1. SnBrI3 (P21, monoclinic), 2 GPa: HSE06+D3(BJ) (remark: doubtful) volume per atom 35.8 Å3/atom
2. Mn3Ni (Pm-3m): LDA (remark: doubtful) volume per atom 10.0 Å3/atom
3. ThCdBr6 (C2/m, monoclinic): HSE06+D3(BJ) volume per atom 32.4 Å3/atom
4. Ga2CuZr (P4/nmm, tetragonal): LDA volume per atom 15.8 Å3/atom